DFT results

formula & space group & case & method & result & experiment \\
\hline
InGaS2 & P-3m1, #164 & - & PBE+D3(BJ) & ρ_calc 4.333 g cm⁻³; avg. NN distance rNN 2.442 Å; cell length a 3.724 Å; c lattice constant 15.87 Å; ⟨d⟩ from the S site to its 3 NNs 2.442 Å & - \\
YLuSi2O7 & C2, #5 & - & GGA-PBE & ρ_calc 4.955 g cm⁻³; avg. NN distance rNN 1.758 Å; cell length a 6.873 Å; cell length b 8.996 Å; c lattice constant 4.790 Å; β (conventional cell) 102.1 degrees & - \\
ZrCoAs & P4/nmm, #129 & - & GGA-PBE & ρ_calc 6.910 g cm⁻³; avg. NN distance rNN 2.592 Å & - \\
Hf2ZrNbO8 & Pmm2, #25 & - & GGA-PBEsol & ρ_calc 8.621 g cm⁻³; avg. NN distance rNN 2.057 Å; cell length a 3.556 Å; cell length b 3.556 Å; c lattice constant 10.19 Å; ⟨d⟩ from the Nb site to its 4 NNs 2.039 Å & - \\
LuAlO3 & I4/mcm & - & GGA-PBE & ρ_calc 8.380 g cm⁻³; avg. NN distance rNN 1.950 Å; cell length a 5.195 Å; c lattice constant 7.340 Å; ⟨d⟩ from the Lu site to its 8 NNs 2.433 Å & LuAlO3 (perovskite, Pnma): density = 8.34 g/cm³ (single crystal) \\
CrF3 (chromic fluoride) & R-3c, #167 & (10-10)-layered antiferromagnetic order & GGA-PBEsol & ρ_calc 3.900 g cm⁻³; avg. NN distance rNN 1.905 Å & CrF3 (rhombohedral, R-3c): density = 3.8 g/cm³ \\
CuCl2 & Fm-3m & - & PBE+D3(BJ) & ρ_calc 3.970 g cm⁻³; avg. NN distance rNN 2.633 Å; cell length a 6.082 Å; minimum distance from Cu to any other atom 2.633 Å & CuCl2 (C2/m): density = 3.386 g/cm³ \\
Ca6CAs2Te & P4/mmm, #123 & - & GGA-PBEsol & ρ_calc 2.863 g cm⁻³; avg. NN distance rNN 2.895 Å; cell length a 5.287 Å; c lattice constant 10.99 Å; ⟨d⟩ from the As site to its 6 NNs 2.730 Å & - \\
Ga2PAs & F-43m, #216 & - & GGA-PBEsol & ρ_calc 4.771 g cm⁻³; avg. NN distance rNN 2.384 Å; cell length a 11.10 Å & - \\
In3Au5Se4 & C2/m, #12 & - & GGA-PBE & ρ_calc 8.377 g cm⁻³; avg. NN distance rNN 2.611 Å; cell length a 16.63 Å; cell length b 5.969 Å; β (conventional cell) 94.58 degrees; average first-shell bond length around the Se site 2.499 Å & - \\
tetragonal palladium difluoride & - & - & GGA-PBEsol & ρ_calc 5.983 g cm⁻³; avg. NN distance rNN 2.082 Å; cell length a 4.814 Å; c lattice constant 3.459 Å; ⟨d⟩ from the Pd site to its 6 NNs 2.145 Å & density = 5.8 g/cm³ (tetragonal), a = 4.931, c = 3.367 Å (rutile) \\
rock-salt CsCl & Fm-3m & -1% uniaxial strain along [110] & GGA-PBEsol & ρ_calc 3.430 g cm⁻³; avg. NN distance rNN 3.439 Å; distance from cesium to the closest atom in its first coordination shell 3.439 Å; distance from cesium to the furthest atom in its first coordination sphere 3.447 Å; average lateral strain 0.366 % & unstrained CsCl (halite type, Fm-3m): density = 3.23 g/cm³ (high-temperature phase) \\
SnAl7 & P4/mmm & - & GGA-PBEsol & ρ_calc 3.624 g cm⁻³; avg. NN distance rNN 2.854 Å; cell length a 5.966 Å; c lattice constant 3.959 Å; ⟨d⟩ from the Sn site to its 12 NNs 2.977 Å & - \\
HfZrO4 (hafnium zirconate) & I4_1/a, #88 & - & GGA-PBEsol & ρ_calc 8.440 g cm⁻³; avg. NN distance rNN 2.051 Å; cell length a 5.045 Å; c lattice constant 10.32 Å; minimum distance from Zr to any other atom 2.077 Å & - \\
GeBi2S2Te2 & I-4m2, #119 & - & GGA-PBEsol & ρ_calc 7.063 g cm⁻³; avg. NN distance rNN 2.807 Å; cell length a 5.913 Å; c lattice constant 10.89 Å; ⟨d⟩ from the Bi site to its 6 NNs 2.972 Å & - \\
CdZnO2 & P3m1, #156 & - & r²SCAN & ρ_calc 6.205 g cm⁻³; avg. NN distance rNN 2.044 Å; cell length a 3.377 Å; c lattice constant 22.73 Å; ⟨d⟩ from the O site to its 4 NNs 2.095 Å & - \\